Computed values

r2SCAN predicts that tetragonal TiTcSb in I4/mmm, no. 139 has a density of 7.90 g/cm³, an energy above competing phases of 16 meV/atom, a cohesive energy of 4.94 eV/atom and a states at Fermi level of 0.54 per eV per atom.
r2SCAN+rVV10 gives rhombohedral CsInO2 in R-3m, no. 166 a volume of 17 Å³/atom.
r2SCAN gives trigonal Ga6Ge2SiS3 in P3m1, no. 156 an energy of formation of -0.3 eV/atom.
r2SCAN+rVV10 predicts that CsLa2GeCl2 in P-3m1 has a density of 4.83 g/cm³, an energy above competing phases of 41 meV/atom, a cohesive energy of 4.46 eV/atom and a states at Fermi level of 0.27 per eV per atom.
anisotropic Eliashberg theory in PBEsol gives SrCu2Ga in R-3m a superconducting temperature by anisotropic Eliashberg theory of 0.4 K.
at 0 K, r2SCAN gives gamma-AgI a largest clamped Pockels coefficient r of 5.96 pm/V, a largest clamped n³r of 59.4 pm/V and a clamped n³r over the permittivity along the field in the best direction of 9.06 pm/V.
evGW0 from PBE predicts that tetragonal Ba3PbS4 in I4/mmm, no. 139 has a least direct gap by evGW0 of 3.00 eV.
linear response in r2SCAN gives hexagonal LiPdH in P-6m2, no. 187 an electron-phonon coupling λ in r2SCAN of 0.44.
r2SCAN predicts that monoclinic Hf3GeO8 in P2, no. 3 has a largest coupling of a longitudinal thickness vibration of 6.0 %, a largest longitudinal piezoelectric strain coefficient of 26.6 pC/N, a largest longitudinal piezoelectric stress coefficient of 1.64 C/m², a largest transverse coefficient e31,f of a clamped film of 3.03 C/m², a largest longitudinal piezoelectric voltage coefficient of 98.1 mV m/N and a largest harvesting figure e31,f²/ε of 33.3 GPa.
HSE06 gives PbI2 in P4/nmm a theoretical least direct gap of 2.44 eV. As measured, PbI2 (hexagonal, P-3m1) has a band gap of 2.32 eV (298 K).
r2SCAN+rVV10 gives monoclinic AgBiBr4 in P2/c, no. 13 a net moment of 0.0 μB/atom.
r2SCAN predicts that orthorhombic BaCa2TiO5 in Immm, no. 71 has a static permittivity of 34.
r2SCAN+rVV10 gives LiBe2O2 in R-3m a least plasma energy over polarisations of 0.80 eV, a share of sunlight that a flat surface absorbs of 46 %, a plasmonic quality −ε1/ε2 at 633 nm of 0.52, a reflectance at 633 nm of 63 %, a transmittance of daylight through a film 10 nm thick of 99 % and a contrast of the reflectance between polarisations at 633 nm of 79 points.
r2SCAN predicts that rhombohedral Hg2Cd(TeO3)2 in R3, no. 146 has an energy of formation of -0.8 eV/atom.
PBEsol predicts that orthorhombic Cr3C2 in Cmcm, no. 63 has a theoretical band gap of 0.0 eV. Experimentally, Cr3C2 (Pnma) has a band gap of 0 eV (metallic, no gap).
r2SCAN predicts that Cs2Mg2W3O12 in P213 has an energy of formation of -2.6 eV/atom.
r2SCAN+rVV10 gives monoclinic AlTaO4 in C2/m, no. 12 a net moment of 0.0 μB/atom.
LDA gives monoclinic Be2VO3F3 in C2, no. 5 a static permittivity of 5.
r2SCAN, from the optical spectrum predicts that tetragonal RbBaBiBr2 in P4/nmm, no. 129 has a plasma energy of the free electrons of 3.89 eV.
PBE predicts that VRe2B4 in Immm has a net moment of 0.0 μB/atom.
r2SCAN+D4 predicts that orthorhombic Ge(OH)F in P212121, no. 19 has a volume of 13 Å³/atom.
HSE06 gives hexagonal BaSnGe3O9 in P-6c2, no. 188 a theoretical least direct gap of 5.06 eV.
HSE06 predicts that CsAuO2 in Cmcm has a theoretical least direct gap of 3.75 eV, a theoretical band gap with spin-orbit coupling of 3.43 eV, a density of 6.03 g/cm³ and an energy above competing phases of -103 meV/atom.
r2SCAN gives LiInSb in F-43m a density of 4.69 g/cm³, an energy above competing phases of 212 meV/atom, a cohesive energy of 2.40 eV/atom and a states at Fermi level of 0.99 per eV per atom.